First-principles data

orthorhombic In2SMoO8 [Cmmm] was studied in DFT-r2SCAN (remark: doubtful), where its wavenumber of the lowest-lying optical phonon at the Brillouin zone centre (negative if imaginary) equals -239.7 cm^-1.

trigonal Co2AlGa2 [P-3m1] was studied in DFT-PBEsol, where its ρ(300 K) equals 17 micro-ohm cm.

Within r2SCAN+D4, rhombohedral CsCu2BiCl6 [R-3] is found to have a wavenumber of the lowest-lying optical phonon at the Brillouin zone centre (negative if imaginary) of 18.09 cm^-1, a ⟨ε_∞⟩ of 3.311, a long-wavelength index of refraction (isotropic average) of 1.820 and a double refraction (n_e − n_o) of -0.300.

Ag2Sc2S3Se [C2] (+2% biaxial strain in the (001) plane, other dimensions held) was studied in PBEsol0, where its calculated band gap equals 3.4 eV.

half-Heusler LaPtBi [F-43m] was studied in DFT-PBEsol, where its volume equals 27 Å³ per atom.

Ga3Al5As8 [P3m1] was studied in DFT-r2SCAN, where its volume equals 23 Å³ per atom.

tetragonal Sr3CdIn2 [P4/mmm] was studied in DFT-PBEsol, where its elastic modulus C33 equals 43.52 GPa, its elastic modulus C44 equals 29.42 GPa, its ħω_p (directional average) equals 4.676 eV, its ħω_p,ab equals 4.777 eV, its c-axis unscreened plasma energy equals 4.467 eV and its ⟨ρλ⟩ (orientational average) equals 15.60 10⁻¹⁶ Ω m².

Within DFT-PBEsol, CdZn3O4 [P-4m2] is found to have a formation energy per atom of -1.3 eV per atom.

WHfS3Se [P3m1] was studied in r2SCAN+rVV10, where its wavenumber of the lowest-lying optical phonon at the Brillouin zone centre (negative if imaginary) equals 26.28 cm^-1.

orthorhombic K4Na2Li2Te3Se [Fmm2] was studied in DFT-PBEsol, where its aggregate shear-wave velocity V_S equals 1.865 km/s and its Debye temperature from elastic constants equals 197.9 K.

Within OFR2, Ni6InSb [P-6m2] is found to have an average DOS within approximately ±0.2 eV of the Fermi level of 0.708 states/eV per atom.

Within BLYP, rhombohedral Rb2Cs2HgP2 [R-3m] is found to have a formation energy per atom of -0.6 eV per atom.